Computed values

α-cristobalite SiO₂(101) slab bearing 4.9 single silanols (≡Si-OH) per square nanometer of surface, band of the twist of CH2 bonded to two C (mixed with the bend of CH bonded to two C and Ir; wag of CH2 bonded to two C; 5 modes per cell) at the reacting site after the step O-H* + Ir(EtCp)(cod) → O-Ir(cod)* + EtCpH (cod = 1,5-cyclooctadiene), supercell cross-section 1.6 nm²
functional: DFT (PBEsol)
remark: not checked against measurements; another conformer than in r2SCAN+rVV10; the product may have lower forms
infrared intensity I⊥ (per cell, field perpendicular to the surface plane): 9.1 km/mol